Simulation summary

DFT-r2SCAN predicts that cubic perovskite rubidium lead trichloride has a structural energy difference relative to the R-3c form of 35.06 meV atom⁻¹.
OFR2 gives Ni3C [P6322] (remark: doubtful: it includes the strain energy of another functional's geometry) a structural energy difference relative to the R-3c form of 1.09 meV atom⁻¹.